Computed values

Pb2V2O7 (C2/c); G0W0 with spin-orbit coupling; computed energy gap: 4.3 eV